1. LuAuGe (P63mc), r2SCAN structure: r2SCAN+SOC vF (Fermi-surface average) 4.16 ×10⁵ m/s
2. orthorhombic Cs2Cu5Se4 (Cmcm, No. 63), r2SCAN structure, axes a < c < b: DFT-r2SCAN vF (Fermi-surface average) 2.79 ×10⁵ m/s
3. orthorhombic YAlSi (Cmcm, No. 63), r2SCAN structure, axes a < c < b: r2SCAN+SOC vF (Fermi-surface average) 7.42 ×10⁵ m/s
4. hexagonal CsC8 (cesium graphite) (P6/mmm, No. 191), r2SCAN structure: DFT-HSE06 vF (Fermi-surface average) 7.74 ×10⁵ m/s
5. orthorhombic LaMgRh (Pnma, No. 62), r2SCAN structure, axes b < a < c: LAK vF (Fermi-surface average) 3.58 ×10⁵ m/s
6. hexagonal LaPdTl (P-62m, No. 189), r2SCAN structure: DFT-r2SCAN vF (Fermi-surface average) 4.07 ×10⁵ m/s
7. tetragonal TlCu4S3 (P4/mmm, No. 123), r2SCAN structure: DFT-r2SCAN vF (Fermi-surface average) 2.86 ×10⁵ m/s
8. orthorhombic YPdZn (Pnma, No. 62), r2SCAN structure, axes b < a < c: r2SCAN+SOC vF (Fermi-surface average) 5.40 ×10⁵ m/s